Simulation summary

vdW-DF3-opt2 predicts that Pd5SbGe (P4/mmm, tetragonal) (remark: doubtful: it includes the strain energy of another functional's geometry) has a formation energy of -0.42 eV per atom.
HSE gives Hf4Si3Ge (Pmm2, orthorhombic) a formation energy of -0.51 eV per atom.